DFT-HSE06 run on Ag2Sb2MnTe6 (space group C2/m, No. 12) finished: net spin moment = 0.4 μB/atom
HISS run on Au2NbSe (space group R-3m) finished: theoretical electronic band gap = 0.0 eV
r2SCAN+SOC run on Cu7Al (space group Fm-3m, No. 225) finished: density of states N(E) averaged over approximately E_F ± 0.2 eV = 0.239 states/eV per atom
r2SCAN0 run on C4Se6 (space group P2_1/c, No. 14) finished: theoretical electronic band gap = 2.6 eV
DFT (LDA) run on CoPtPdNi (space group P2/m, No. 10) finished: net spin moment = 0.8 μB/atom
DFT-PBEsol run on CrAg5P (space group P4/mmm, No. 123) (remark: not the ground state) finished: heat of formation = 0.3 eV/atom
PBEsol+DMFT run on Zr6AlCrO2 (space group Amm2, No. 38), under 2 GPa finished: theoretical electronic band gap = 0.0 eV
DFT-PBEsol run on L21 MnPd2Sn finished: net spin moment = 1.0 μB/atom [measured: saturation moment per atom 1.05 μB]